First-principles data

Formula; Space group; Case; Theory; Result
Zr6MnIn2; P-62m; neutral point defect Vac_In, 27-atom cell, from the pure elements; MACE-MPA-0 (machine-learned potential); formation energy 2.54 eV
MgLa2Al; Fm-3m; (110) slab, 10.8 Å film; r²SCAN; "mean distance to the nearest neighbour 3.278 Å; distance between the film's outermost nuclei 8.572 Å; shortest distance between two atoms 3.230 Å"
Rh2PtSn; P4/mmm; neutral Pt vacancy, 32-atom cell; HSE; density of states within about 0.4 eV of the Fermi level 0.530 states/eV per atom
LaCu2SnSb; -; (110) film, about 9 Å thick ({100} on the underlying tetragonal axes), with Zn for the outermost Cu; optPBE-vdW; work function 3.96 eV
Fr3Y2LuS6; C2/m; -; r²SCAN; formation energy -2.10 eV/atom
MgRh4In3; I4/mmm; -; r²SCAN; density of states within about 0.4 eV of the Fermi level 0.239 states/eV per atom
W4Mo5; I4/mmm; point defect Re_W, 1 in 12; v2-sregTM; density of states within about 0.4 eV of the Fermi level 0.599 states/eV per atom
Nb6CN5; P-6m2; point defect P_N (site 2 of 3), 1 in 20; r2SCAN+rVV10; substitution energy 3.01 eV
Ir5Rh; Amm2; point defect Pd_Rh, 1 in 6; MS-PBEl; density of states within about 0.4 eV of the Fermi level 1.239 states/eV per atom
W2NbGe2Si4; Fmm2; -; rSCAN; density of states within about 0.4 eV of the Fermi level 0.251 states/eV per atom
YSc4InN6; Pm; Pb substituting for Sc (site 2 of 4), 1 in 16; HSE; substitution energy 7.57 eV
TiSnPtS6; Cm; 2D sheet, 1 layer; r2SCAN+rVV10; ionization potential 6.46 eV